Simulation summary

Within r²SCAN, a neutral Ta vacancy (V_{Ta}) (next to 1 Ti and 7 W) in orthorhombic TiTa6W5 intermetallic (No. 71) (24-atom cell, from the pure elements) is found to have an E_f of 4.8 eV.
Zn3SSeTe (Imm2) was studied in rSCAN, where its theoretical band gap equals 1.6 eV.